Calculated properties

Calculations on BiAlO3 (space group R3) with DFT-PBE (remark: doubtful: the result may have an error that comes from the set-up or the analysis) yield a mean radius of the first coordination shell around the bismuth site of 2.386 Å.
Calculations on ordered AgBiS1.5Te1.5 (space group Cm, #8) with DFT-PBE yield a mean radius of the first coordination shell around the bismuth site of 2.747 Å.